AM05 gives Cd_Mo in cubic perovskite BaMoO3 [Pm-3m] (1 in 8) an electronic DOS in a window of about ±0.4 eV centered on the Fermi energy of 0.366 states/eV per atom.
r2SCAN predicts that the (11-20) surface of SrMgGa4 [P-6m2] (11.0 Å film) has a γ_surf of 0.75 J/m².
PBEsol predicts that GaAlS3 [Pnma] has a bulk modulus B of 43 GPa.
As measured, TiSi2 (Fddd) has a formation enthalpy of -42.9 kcal/mol (orthorhombic). r2SCAN+D3(BJ) predicts that C54 TiSi2 [Fddd] has a ΔHf of -0.59 eV atom⁻¹.